First-principles data

Calculations on a surface Al atom (bonded to 6 Ni and 2 Al, and to N of the adsorbate; 0.2 Å above the adsorbate-free surface's top heavy atom) beside intact adsorbed pyridine on clean NiAl(110) surface (coverage 1.08 per nm²) with r²SCAN+rVV10 yield a shortest bond length Al-Ni of 2.51 Å, a longest bond length Al-Ni of 2.72 Å, a bond length Al-Al of 2.88 Å and a bond length Al-N (to the adsorbate) of 2.08 Å.